Simulation summary

According to rev-vdW-DF2, the band of the wag of CH2 bonded to C and N (mixed with the umbrella of CH3 bonded to C; 4 modes per cell) at the reacting site after the step O-H* + Hf(NEt2)4 → O-Hf(NEt2)3* + HNEt2 on (101)-oriented alpha-cristobalite SiO$_{2}$ with 4.9 Q3 Si-OH surface sites per nm² (supercell cross-section 1.6 nm²) (remark: such values missed their lab check in r2SCAN+rVV10; the product may have lower forms) has a harmonic wavenumber (intensity-weighted mean) of 1351 cm-1.